Computed values

With rev-vdW-DF2//r2SCAN+rVV10, we obtain for S adsorbed on clean NiAl(110), coverage 4.3 nm⁻² (cell area 0.92 nm²) (remark: r2SCAN+rVV10 missed its lab check on level shifts) a work function of 5.15 eV and a change in work function from the unmodified surface of 0.27 eV. Calculations on N_O in amorphous In-Ga-Zn-O (In:Ga:Zn = 2:2:1) (O site, original bond lengths 1.86 Å (Ga), 2.09 Å (In), 2.23 Å (In)) with HSE06 (relaxed in HSE06) (remark: a learned potential made the glass; not checked against measurements, and a related check on crystals missed; the RPA puts such levels lower in energy; one site in one model; includes a lasting rearrangement of the glass) yield a transition level below conduction band (+1/-1) of 0.96 eV.